Simulation summary

| compound | space group | system | method | remark | total magnetization of the cell [μB] | maximum site-projected spin moment [μB] |
|---|---|---|---|---|---|---|
| GaAl4P2Sb3 | No. 44 | neutral vacancy on the antimony sublattice (next to 4 Al), 30-atom cell | r2SCAN | - | 1 | 0.203 |
| Al4TiGeO10 | No. 38 | silicon substituting for aluminum (site 2 of 2), 12.5% Si | r2SCAN | - | 1 | 0.524 |
| bismuth orthosilicate | No. 220 | chromium substituting for silicon, 1 in 6 | revTPSS | - | 2 | 1.718 |
| InAlN2 | No. 25 | cadmium substituting for indium (site 1 of 2), 1 in 12 | r2SCAN | doubtful: the moment doesn't fit the electron count, so bands are partly filled on this k-mesh | 0.778 | 0.192 |